First-principles data

According to r2SCAN, a neutral Al vacancy in Sc4AgZn2Al in R-3m (32-atom cell, from the pure elements) has an E_f of 1.99 eV.

At the evGW@r²SCAN level, a neutral Ba monovacancy (6-fold site) in Ba₄N₂HBr in R3̄m, no. 166 (32-atom cell) (remark: doubtful) shows a calculated largest energy gap near the Fermi level of 1.550 eV and a calculated E_gap (HOMO-LUMO) of 1.550 eV.

At the LDA level, Sb substituting for Se (next to 1 Sn and 2 Ta) in VSn2TaSe8 in P2/m (1 in 16) shows a density of electronic states g(E) within roughly 0.4 eV on either side of the Fermi level of 0.503 states/eV per atom, a spin polarization P close to the Fermi level of 36.70 %, a total spin moment per cell of 2.317 Bohr magnetons and a largest local spin magnetic moment μ_spin of 1.221 Bohr magnetons.

According to r2SCAN, Cs2As2P in Fmmm has a hole effective mass mh* harmonically averaged over directions of 0.675 m0.

According to HSE06, a neutral vanadium monovacancy in SrAgVTe₃ in P2₁/m, no. 11 (24-atom cell, from the pure elements) (remark: doubtful: it includes the strain energy of another functional's geometry) has an E_f of 3.52 eV.

At the PBEsol level, the (112̄0) surface plane of LiCrSe₂ in R3̄m, no. 166 (14.6 Å film) shows a work function Φ of 4.62 eV.

At the PBEsol level, Ni₅As₂ in C2/c, no. 15 shows a density of electronic states g(E) within roughly 0.4 eV on either side of the Fermi level of 0.664 states/eV per atom.

According to r2SCAN, Cs₂TlMnCl₆ in Fm3̄m, no. 225 has a volume of 30.6 Å³ per atom.

At the PBEsol level, a neutral H interstitial in YScAs2O8 in I-4m2 (36-atom cell, from the pure elements) shows an E_f of 1.00 eV.

At the PBEsol level, Ta5W4Pd in P4/mmm shows an E_f of -0.11 eV atom⁻¹.

At the HSE06 level, a neutral Br monovacancy in RuBr₃ in P6₃/mcm, no. 193 (24-atom cell) (remark: doubtful: the run may have ended in a false, metastable or unconverged electronic or spin state) shows a density of electronic states g(E) within roughly 0.4 eV on either side of the Fermi level of 0.234 states/eV per atom.

According to TASK, a two-dimensional structure of ZrSe₂ in P6₃mc, no. 186 (4 layers) has an electron effective mass of 0.43 m0.

At the HSE06 level, a neutral Ga-on-In antisite (site 2 of 2) in In3GaN4 in R-3m (32-atom cell, from the pure elements) (remark: doubtful: it includes the strain energy of another functional's geometry) shows an E_f of -0.23 eV.

At the PBEsol+U level, N substituting for O in UO2 in Fm-3m (1 in 16) shows a total spin moment per cell of 15 Bohr magnetons and a largest local spin magnetic moment μ_spin of 1.680 Bohr magnetons.

According to mBEEF, a Ta-on-Y substitution in AlB2-type YB₂ in P6/mmm, no. 191 (1 in 8) has a reflectance at 589 nm of 34.24 %, a refractive index at a wavelength of 589 nm of 2.897, an Im(ñ) at 589 nm of 1.560, a refractive index at a wavelength of 193 nm of 2.208 and an Im(ñ) at 193 nm of 1.542.

According to r2SCAN, the (110) surface of AgAlO2 in I-42d (10.5 Å film) has a calculated Eg^dir of 1.503 eV.